Task: estimate the r2SCAN meta-GGA result for Cr2GeC MAX phase in P63/mmc (no spin).
Answer: formation energy 0.07 eV/atom

Task: estimate the r2SCAN meta-GGA result for SrW5Ge3 in P4/mmm.
Answer: net magnetic moment 0.00 μB/atom

Task: estimate the r2SCAN meta-GGA result for layered perovskite distrontium ruthenate (remark: the magnetic order is undecided).
Answer: net magnetic moment 0.29 μB/atom

Q: What does r²SCAN+rVV10 give for Ag2Mn4GeTe3 in P-4m2?
A: The bulk modulus is 43 GPa.

Task: estimate the r2SCAN meta-GGA result for MnCoNi5Al3 in R3m.
Answer: shear modulus 75 GPa and Young's modulus 196 GPa

Task: estimate the r²SCAN+rVV10 result for Bi14Fe12MoO42 in C2.
Answer: largest atomic moment 3.80 μB, magnetisation 0.00 T and lead of parallel spins over the best other order -223 meV per magnetic atom

Task: estimate the r2SCAN meta-GGA result for Heusler Co2VGa.
Answer: shear modulus 108 GPa and Young's modulus 276 GPa

Task: estimate the r2SCAN meta-GGA result for SrLa2NiTe5 in P21/m (remark: the magnetic order is undecided).
Answer: net magnetic moment 0.00 μB/atom

Q: What does r2SCAN meta-GGA give for SrZnGa2S5 in Pca21?
A: The theoretical least direct gap is 2.96 eV.

Q: What does r²SCAN+rVV10 give for SnW2Se6 in P3?
A: The net magnetic moment is 0.00 μB/atom.

Q: What does r2SCAN meta-GGA give for ZrCrGe in Pnma?
A: The volume is 17.2 Å³/atom.

Q: What does r2SCAN meta-GGA give for LaGaWO6 in P21/c?
A: The theoretical least direct gap is 3.47 eV.

Task: estimate the PBEsol+DMFT at 600 K with a fixed double counting, paramagnetic result for LaMn2P4 in I4/mmm (double counting: fixed, bands: pbesol, kelvin: 600).
Answer: paramagnet's gap by DMFT 0.0 eV, mass enhancement by DMFT 1.88, electronic heat capacity coefficient γ by DMFT, per formula unit 39.5 mJ/(mol K²), paramagnet's largest lasting local moment along one axis by DMFT 0.89 μB and largest instantaneous local moment along one axis by DMFT 2.09 μB

Task: estimate the r2SCAN meta-GGA result for MgSi5 in P21/m.
Answer: density 2.30 g/cm³, energy above competing phases 74 meV/atom, cohesive energy 4.15 eV/atom and states at Fermi level 0.09 per eV per atom

Q: What does r²SCAN+rVV10 give for Y2Ni2S5 in Immm?
A: The formation energy is -1.50 eV/atom.

Q: What does HSE06+D3 give for arsenic trioxide (As2O3) in Pnn2?
A: The formation energy is -1.18 eV/atom.
In experiments on As2O3 (monoclinic, P21/c), the formation enthalpy is -1.3573 eV/atom (298 K).

Task: estimate the r2SCAN meta-GGA result for AcBiOF4 in P3m1.
Answer: net magnetic moment 0.00 μB/atom

Q: What does diffusion Monte Carlo on cohesion (with LDA's fixed nodes) give for CaBe2As2 in P-3m1?
A: The cohesive energy by diffusion Monte Carlo is 3.59 eV per atom.

Q: What does r²SCAN+rVV10 give for BiSnF5 in P4mm?
A: The theoretical least direct gap is 4.63 eV.

Task: estimate the r2SCAN meta-GGA result for MnIr3Sn2 in C2/m.
Answer: net magnetic moment 0.00 μB/atom

Q: What does DFT (PBEsol) give for FeNi2Ge2As in Pnma?
A: The bulk modulus is 164 GPa.

Q: What does r2SCAN meta-GGA give for barium yttrium oxide (BaY2O4) in Fd-3m?
A: The formation energy is -3.56 eV/atom.

Task: estimate the r²SCAN+rVV10 result for CrZn3P4 in P21/c.
Answer: density 4.45 g/cm³, energy above competing phases 73 meV/atom, cohesive energy 3.15 eV/atom and states at Fermi level 0.12 per eV per atom

Q: What does r2SCAN meta-GGA give for Mg3Fe3SnGe2 in Pmmn (remark: the magnetic order is undecided)?
A: The largest atomic moment is 2.76 μB, the magnetisation is 0.58 T, the size of the spin polarisation at Fermi level is 18 % and the lead of parallel spins over the best other order is 3 meV per magnetic atom.

Task: estimate the r²SCAN+U result for Na6Mn3Si2O10 in P1.
Answer: bulk modulus 51 GPa

Q: What does HSE06 hybrid DFT give for NaCa2Se in P4/nmm?
A: The bulk modulus in HSE06 is 21 GPa, the shear modulus in HSE06 is 15 GPa and the Young's modulus in HSE06 is 36 GPa.

Q: What does r2SCAN meta-GGA give for Mn4Ni in I4/m?
A: The shear modulus is 48 GPa and the Young's modulus is 123 GPa.

Q: What does r2SCAN meta-GGA give for Y2Si3O3N4 in P-421m?
A: The shear modulus is 102 GPa and the Young's modulus is 255 GPa.

Task: estimate the r2SCAN meta-GGA result for strontium carbide (SrC2) in P2/c.
Answer: net magnetic moment 0.00 μB/atom

Q: What does r²SCAN+rVV10 give for RbAuBr3 in C2/m?
A: The bulk modulus is 18 GPa.

Task: estimate the PBEsol+DMFT at 600 K result for MnZrNbN2 in P4/nmm (double counting: following, bands: pbesol, kelvin: 600).
Answer: magnetic ions' share of the states at the poorer edge of the gap by DMFT, taken as 0 if there is no gap or a wide band sets it 0.00 %

Q: What does r2SCAN meta-GGA give for Ni2Pd2Cu in I4/mmm?
A: The energy above competing phases is 37 meV/atom and the states at Fermi level is 0.65 per eV per atom.